First-principles data

DFT-HSE06 run on Rb2SiH5F in I4mm, neutral F vacancy, 36-atom cell, from the pure elements (remark: doubtful: it includes the strain energy of another functional's geometry) finished: formation energy E_f = 5.98 eV